{"compound": "CoSi", "space_group": "P213", "system": "randomly placed Co atoms on Si sites, 12.0 per 100 lattice sites, or 24% of the Si sites, begun with parallel moments", "method": "LDA on PBEsol geometries", "mean absolute local magnetic moment [μB]": 0.27, "highest absolute value of the atom-resolved magnetic moments m_i [μB]": 1.48}